Computed values

bare copper(111), reaction Ta(NMe2)5 → Ta(NMe2)4* + NMe2* (Ta(NMe2)5 = pentakis(dimethylamido)tantalum) at a full inhibitor layer of aniline (bound by aniline → C6H6N* + ½ H2; 5.4 per nm²), lateral cell area 1.48 nm², under 10 Pa of gas by transition-state theory on rev-vdW-DF2//r2SCAN+rVV10 (remark: not checked against measurements; a higher saddle may lie on the way; a surface atom is drawn up, over an unknown barrier; an unconfirmed saddle; with estimated vibrations) -> Arrhenius activation energy of the reaction from the adsorbed state (250 °C) 2.50 eV, log10 of the rate constant of the reaction from the adsorbed state in s⁻¹ (250 °C) -10.0, log10 of the forward rate per site in s⁻¹, ignoring the reverse reaction (250 °C) -21.3
bare Ru(0001), reaction Ru(tmm)(CO)3 → C7H5O3Ru* + H* (by C-H scission; Ru(tmm)(CO)3 = tricarbonyl(trimethylenemethane)ruthenium) at a full inhibitor layer of 1,2-ethanedithiol (bound by ethanedithiol → C2H5S2* + ½ H2; 3.2 per nm²), 1.57 nm² cell by r2SCAN+rVV10 -> reacting C-H distance at the transition state 1.62 Å, reacting H-Ru distance at the transition state 1.93 Å, reacting C-Ru distance at the transition state 2.03 Å
Mo(C6H6)2-dosed a-Ta2O5, 4.7 OH/nm², i.e. O-H* + Mo(C6H6)2 → O-Mo(C6H6)(C6H6·H)*, reaction Mo(C6H6)(C6H6·H)* + H2 → MoH(C6H6)* + C6H6·H2, 1.27 nm² periodic slab model by optB88-vdW//r2SCAN+rVV10 (remark: not checked against measurements; one patch of a glass that a learned potential made; the slab has a lower form) -> reaction energy (from the separated reactants to the adsorbed products) -0.51 eV, reaction energy (from the separated reactants to the separated products) 1.63 eV, reaction energy (from the separated reactants to the separated products, with the surface annealed) 1.30 eV, desorption energy of the gaseous product 2.14 eV
bare tungsten(110), HfCl4 adsorbed on a full inhibitor layer of 1-octanethiol (bound by OctSH → C8H17S* + ½ H2; 6.1 per nm²), less one molecule per cell,, lateral cell area 1.48 nm², under 10 Pa of gas by transition-state theory on optB88-vdW//r2SCAN+rVV10 (remark: not checked against measurements; with estimated vibrations) -> log10 of the equilibrium fractional coverage by the intact molecule, ignoring reactions (250 °C) -9.4